Compound & Space group & Case & Theory & Result \\
\hline
Ga2AsSb & P3m1 & +2.4% uniaxial strain along [11-20] & GGA-PBEsol & energy difference ΔE with respect to the unstrained lattice 3.795 meV/atom; uniaxial stress (tension positive) 2.031 GPa \\
MgSc$_{2}$Pd$_{3}$ intermetallic & P4/mmm, tetragonal & - & LDA+SOC & DOS near E$_{F}$ (about ±0.2 eV) 0.531 states/eV per atom \\